Calculated properties

YSbSe (P4/nmm) by DFT-r2SCAN → magnetic moment 0.00 μB per atom
NaPbLaSe3 (Cmcm) by DFT-HSE06 → magnetic moment 0.00 μB per atom
AgBr2 (C2/m) by vdW-DF3-opt2 → magnetic moment 0.00 μB per atom
PtGeTe (P213) by r2SCAN+D4 → magnetic moment 0.00 μB per atom